Relaxed structures from a DFT study of the gas-phase reaction Mo(MeCp)(CO)(NO) + SiF(OH)(OSiH3)2 → MoH(OSiF(OSiH3)2)(MeCp)(CO)(NO); second reactant: a molecular model of a silanol beside a fluoride, surface modeled: silica

They can include metastable forms and fragments. Learned potentials proposed many of the starting structures.

A free molecule (7 C, 1 F, 14 H, 1 Mo, 1 N, 5 O and 3 Si atoms, singlet), relaxed in ωB97X-D3(BJ):
32
pbc="F F F"
Mo -0.864 -0.128 0.78
C 0.254 -3.065 -0.693
H 0.536 -4.114 -0.51
H 1.109 -2.546 -1.146
H -0.575 -3.04 -1.411
C -0.136 -2.419 0.599
C 0.728 -1.684 1.463
H 1.791 -1.512 1.301
C -0.031 -1.257 2.595
H 0.347 -0.69 3.446
C -1.367 -1.706 2.416
H -2.188 -1.569 3.118
C -1.434 -2.411 1.172
H -2.319 -2.885 0.749
C -2.533 0.803 -0.049
O -3.469 1.305 -0.442
H -2.118 0.395 1.784
N -0.009 1.356 1.219
O 0.612 2.239 1.664
O -0.412 -0.274 -1.208
Si 0.216 0.923 -2.049
F 0.31 0.487 -3.579
O -0.683 2.275 -1.999
Si -0.649 3.792 -1.38
H -1.266 4.716 -2.362
H 0.742 4.217 -1.091
H -1.445 3.82 -0.124
O 1.724 1.321 -1.573
Si 2.985 0.584 -0.842
H 2.982 -0.876 -1.13
H 4.246 1.177 -1.347
H 2.914 0.766 0.631

The reactants' complex (7 C, 1 F, 14 H, 1 Mo, 1 N, 5 O and 3 Si atoms, singlet), relaxed in ωB97X-D3(BJ):
32
pbc="F F F"
Mo -0.411 -0.655 0.536
C 1.895 -0.872 2.982
H 1.51 0.026 3.486
H 2.359 -1.519 3.745
H 2.678 -0.561 2.276
C 0.793 -1.606 2.273
C -0.585 -1.646 2.65
H -1.026 -1.122 3.498
C -1.273 -2.509 1.746
H -2.338 -2.737 1.77
C -0.339 -3.001 0.803
H -0.553 -3.677 -0.024
C 0.941 -2.436 1.117
H 1.883 -2.671 0.622
C -2.226 -0.038 -0.108
O -3.242 0.313 -0.488
N 0.07 1.043 0.751
O 0.447 2.137 0.924
O -0.92 0.342 -3.698
H -1.782 0.62 -4.02
Si 0.009 1.463 -2.967
F 0.627 2.459 -4.047
O 1.233 0.718 -2.244
Si 1.378 -0.525 -1.157
H -0.475 -0.806 -1.181
H 1.646 -1.782 -1.909
H 2.634 -0.215 -0.412
O -0.893 2.351 -1.962
Si -0.977 3.886 -1.368
H 0.377 4.42 -1.092
H -1.79 3.851 -0.13
H -1.651 4.751 -2.37
